compound & symmetry & case & functional & vacuum work function [eV] \\
\hline
Ba$_{3}$Ga$_{2}$Ge$_{2}$(010) surface & Immm & 7.5 Å thick film & WC & 2.0 \\